Simulation summary

Q: What does transition-state theory on HSE06-D3(BJ)//r2SCAN+rVV10 give for the reaction Ru(tmm)(CO)3 → Ru(tmm)(CO)2* + CO (Ru(tmm)(CO)3 = tricarbonyl(trimethylenemethane)ruthenium) at a full inhibitor layer of benzoic acid (bound by PhCOOH + OH* → C7H5O2* + H2O; 0.7 per nm²) on methylated a-SiO₂ slab modeling SiOCH, bearing 2.8 Si-CH₃ groups and 1.4 OH groups per nm² (1.45 nm² cell, gas at 10 Pa) (remark: not checked against measurements; one patch of a glass that a learned potential made; the slab may have a lower form; with estimated vibrations)?
A: The common logarithm of the net per-site reaction rate in s⁻¹ at 150 °C, competition from other reactions ignored is -14.0, the common logarithm of the net per-site reaction rate in s⁻¹ at 250 °C, competition from other reactions ignored is -11.4 and the common logarithm of the net per-site reaction rate in s⁻¹ at 350 °C, competition from other reactions ignored is -9.7.